[r2SCAN meta-GGA] CaPt3As (I4mm): D(EF) = 0.56 per eV per atom